Computed values

## cubic IrPtSi in No. 216, neutral point defect V_Pt, supercell size: 48 atoms, reference: pure elements
SCAN+rVV10 results
remark: doubtful
defect formation enthalpy ΔHf: 3.4 eV

## tetragonal Zr4IrPt in No. 124, (101)-oriented surface, thickness t = 8.4 Å
PET-MAD-S 1.6 (machine-learned potential) results
surface energy per unit area: 1.8 J m-2

## monoclinic Hf2TaS4Se2 in No. 12
SCAN+rVV10 results
calculated band gap: 0.0 eV

## hexagonal Ta4InC2As in No. 187, neutral point defect In_As, 32-atom supercell
r2SCAN meta-GGA results
mean radial shift ⟨Δr⟩ of the defect's first neighbours (negative if inward): 0.121 Å
largest displacement magnitude among host-lattice atoms: 0.126 Å

## monoclinic Zn3CdHg2O6 in No. 8
DFT-LDA results
calculated band gap: 0.2 eV

## Al4PAs3 in P-4m2
HSE06 hybrid DFT results
calculated largest spacing between adjacent energy levels near the Fermi level: 1.993 eV
calculated highest occupied to lowest unoccupied eigenvalue gap: 1.993 eV

## BaZn2InSn, (100)-cut slab, thickness: approx. 9 Å, indexing: ordered cell
HSE06 hybrid DFT results
calculated band gap: 0.0 eV

## monoclinic CaGa4O7 in No. 15
SOGGA11 results
remark: doubtful: it includes the strain energy of another functional's geometry
enthalpy of formation: -1.7 eV atom⁻¹

## tetragonal HfZrAg in No. 123
vdW-DF-cx results
remark: doubtful: it includes the strain energy of another functional's geometry
enthalpy of formation: -0.1 eV atom⁻¹

## trigonal Ca2PbBr6 in No. 162
PET-OMat-S+D3(BJ) (machine-learned potential) results
C44: 12.93 GPa
Poisson's ratio (Voigt–Reuss–Hill average): 0.354
longitudinal wave speed cL in a polycrystal: 3.023 km s⁻¹
polycrystalline transverse sound velocity: 1.436 km s⁻¹
Debye temperature (elastic): 149.2 K

## Pb4Cd2S3Se3 in C2/m, (010) surface, 12.4 Å film
HSE06 hybrid DFT results
CBM depth below vacuum: 3.2 eV

## orthorhombic WIr2Co in No. 38, neutral point defect W_Ir (site 3 of 3), 32-atom supercell
DFT (PBEsol) results
remark: doubtful
net μ_spin per cell: 2.634 μ_B

## rhombohedral MnB2SnO6 in No. 148, point defect Ga_B, substitution level 1/8
OFR2 results
net μ_spin per cell: 20 μ_B
max. atomic spin moment ms: 4.547 μ_B

## trigonal Mn2Fe3Co in No. 156
PBEsol+DMFT results
long-time d-shell moment in the paramagnet (maximum over sites): 2.468 μ_B
largest instantaneous d-shell magnetic moment: 2.963 μ_B

## cubic Rb2MgMnF6 in No. 225, point defect In_Mg, substitution level 1/4
DFT (PBEsol) results
net μ_spin per cell: 19 μ_B
max. atomic spin moment ms: 4.378 μ_B

## monoclinic Ru5Rh2Al7 in No. 10, point defect Si_Al (site 3 of 4), substitution level 1/14
HSE06 hybrid DFT results
N(E) within ~0.4 eV of EF: 0.327 states/eV per atom

## Mn5Al8 in R3m, Ni substituting for Mn (next to 8 Al and 4 Mn), 1 in 10
PBEsol+DMFT results
long-time d-shell moment in the paramagnet (maximum over sites): 0.643 μ_B
largest instantaneous d-shell magnetic moment: 2.083 μ_B

## tetragonal BaSr2AlO4F in No. 140, point defect Bi_Sr, substitution level 1/8
mBJ results
net μ_spin per cell: 1 μ_B
max. atomic spin moment ms: 0.497 μ_B

## monoclinic SrCuO2 in No. 11
r2SCAN meta-GGA results
N(E) within ~0.4 eV of EF: 0.171 states/eV per atom

## trigonal Ga3AlPAs3 in No. 156, (11-20)-oriented surface, thickness t = 7.9 Å
HSE06 hybrid DFT results
calculated band gap: 2.2 eV

## monoclinic MnIn2S2Se2 in No. 8, point defect Cu_Mn, substitution level 1/4
HSE06 hybrid DFT results
remark: doubtful
ΔE_sub: 2.3 eV

## stannite-type Cu2ZnSnS4, point defect Pt_Zn, substitution level 1/4
MACE-MPA-0 (machine-learned potential) results
ΔE_sub: 1.7 eV

## In2GaAs2Sb in P-3m1, (10-10) surface, 10.2 Å film
vdW-DF2 results
electron work function: 4.1 eV

## Sc6SiSe5, (010)-cut slab, slab thickness ca. 12 Å, Miller indices {110} in the underlying cubic lattice, Al substitution at the outermost Sc positions
HSE06 hybrid DFT results
calculated band gap: 0.0 eV

## Ba3SiO5 in I4/mcm, Nb substituting for Si, 1 in 4
mBEEF results
net μ_spin per cell: 1.002 μ_B
max. atomic spin moment ms: 0.656 μ_B

## trigonal Ba3CaFe2O9 in No. 164, neutral point defect Ca_Fe, 30-atom supercell
r²SCAN-L results
remark: doubtful: the moment doesn't fit the electron count, so bands are partly filled on this k-mesh
net μ_spin per cell: 2.243 μ_B
max. atomic spin moment ms: 2.220 μ_B

## tetragonal Cu2AlBS4 in No. 82, (100)-oriented surface, thickness t = 12.7 Å
HSE06 hybrid DFT results
remark: doubtful: the cells may differ in a second way, such as a distortion that only some of them made, so their differences needn't come from the stated change
VBM depth below vacuum: 6.6 eV

## tetragonal Cr2Pd4AgAu in No. 139
HISS results
cell volume per atom: 16 Å³ per atom

## tetragonal Rh2Pt in No. 139, (100)-oriented surface, thickness t = 9.5 Å
DFT (PBEsol) results
surface energy per unit area: 2.7 J m-2

## trigonal GeBiTe3 in No. 162, atomically thin sheet, 1 ML
r²SCAN+D3(BJ) results
effective mass of electrons: 0.13 mₑ

## cubic YCu3O4 in No. 223
LDA+U results
N(E) within ~0.4 eV of EF: 0.368 states/eV per atom

## hexagonal HfTe in No. 187, (11-20)-oriented surface, thickness t = 5.5 Å
r²SCAN+SOC results
remark: doubtful: it includes the strain energy of another functional's geometry
surface energy per unit area: 0.9 J m-2